First-principles data

crystal  case  method  remark  ΔE = E_final − E_initial [eV]
O vacancy near the SiO2/Si0.75Ge0.25(001) interface, with Si0.75Ge0.25 strained to Si  0.1 Å into the amorphous SiO2 from interface 1, total charge +1, reaction: Si-H-Si → Si-Si + H on a nearby anion  HISS  one path at one site in one model; not checked against measurements  0.82